First-principles data

Ti4VGe3 (space group I4/mcm, #140), +2.4% strain applied along the [110] axis by r²SCAN → calculated band gap 0.00 eV
Li2MgCl4 (space group Cmmm, #65) by HSE (remark: doubtful) → hole mass (harmonic mean over directions) 1.605 m_e